Simulation summary

Crystal & Symmetry & System & Functional & Result \\
\hline
silicon ditelluride & I-42d & temperature: 300 & r2SCAN & r2SCAN BTE lattice thermal conductivity along c at 300 K 3.60 W/m·K \\
MgAs2Te4 & R-3m & - & HSE06+D3 & calculated electronic band gap 0.74 eV \\